Fe9Co4Si3 in Fm-3m, cubic by r2SCAN meta-GGA → formation energy -0.26 eV/atom
K2VCl6 in I4/mmm, tetragonal by r2SCAN+U+rVV10 → formation energy -1.75 eV/atom
Sr2ZnZrO5 in Ima2, orthorhombic by r2SCAN meta-GGA → formation energy -2.99 eV/atom
LaBiF6 in P-6m2, hexagonal by r2SCAN meta-GGA → formation energy -3.53 eV/atom
VS2Br2 in P-1, triclinic by r2SCAN+rVV10 → formation energy -0.82 eV/atom
Na2S2O8 in P-1 by r2SCAN meta-GGA → formation energy -1.53 eV/atom
PdCl2 in P42/nmc, tetragonal by r2SCAN+rVV10 → formation energy -0.32 eV/atom [experiment: PdCl2 (phase not stated): formation enthalpy = -0.5925 eV/atom (298 K)]
K4LiTlSn3 in Cc, monoclinic by DFT (PBE) → formation energy -0.27 eV/atom
Sb3AsS6 in Pmc21 by r2SCAN+D4 → formation energy -0.26 eV/atom
W2MnFe3 in P63/mmc by r2SCAN meta-GGA → formation energy 0.14 eV/atom
KBaTa2S6 in P-6m2, hexagonal by r2SCAN+rVV10 → formation energy -1.56 eV/atom
Zr2B2P in P-6m2, hexagonal by r2SCAN meta-GGA → formation energy -1.08 eV/atom